Simulation summary

HfMnIr2(110) surface [Fm-3m], film 6.7 angstroms in thickness by r²SCAN+rVV10 -> density of states within about 0.2 eV of the Fermi energy 0.623 states/eV per atom, near-EF spin polarization 16.00 %, largest local magnetic moment (spin contribution) 4.269 μB
V4MoIr5 [P4/mmm] by r²SCAN+SOC -> density of states within about 0.2 eV of the Fermi energy 0.960 states/eV per atom
Co2PdNi4(11-20) surface [R-3m], film 3.8 angstroms in thickness by DFT-PBEsol -> density of states within about 0.2 eV of the Fermi energy 1.582 states/eV per atom, near-EF spin polarization -78.44 %, largest local magnetic moment (spin contribution) 2.014 μB
Ba (barium metal), (0001) surface slab, thickness ~14 Å, Eu replacing the outermost Ba atoms by DFT-r2SCAN (remark: doubtful) -> density of states within about 0.2 eV of the Fermi energy 1.279 states/eV per atom
Ti5AuIn4 [P4/mmm] by OFR2 -> density of states within about 0.2 eV of the Fermi energy 0.839 states/eV per atom
Ta3WMo2, (100) surface slab, thickness: approx. 9 Å, indexing: ordered cell, substitution: Ru for outermost Mo by DFT-r2SCAN (remark: doubtful) -> density of states within about 0.2 eV of the Fermi energy 0.757 states/eV per atom
V2Se [P4/nmm] by LDA+SOC -> density of states within about 0.2 eV of the Fermi energy 0.849 states/eV per atom
Sc2GaSn3(001) surface [I4_1/amd], film 22.6 angstroms in thickness by HISS -> density of states within about 0.2 eV of the Fermi energy 0.409 states/eV per atom
Y3Ru2Ge4(010) surface [C2/m], film 4.3 angstroms in thickness by DFT-r2SCAN -> density of states within about 0.2 eV of the Fermi energy 0.856 states/eV per atom
SrAu3Sn2(110) surface [C2/m], film 9.2 angstroms in thickness by DFT-HSE06 -> density of states within about 0.2 eV of the Fermi energy 0.270 states/eV per atom
HfAgGe2 [P4/nmm], (101) surface, 10.7 Å film by r²SCAN+rVV10 -> density of states within about 0.2 eV of the Fermi energy 0.552 states/eV per atom
Mg2ZrTi, (110) surface slab, thickness ~8 Å, Ag replacing the outermost Mg atoms by DFT-r2SCAN (remark: doubtful: the cells may be in different spin or electronic states, so their differences needn't come from the stated change) -> density of states within about 0.2 eV of the Fermi energy 0.804 states/eV per atom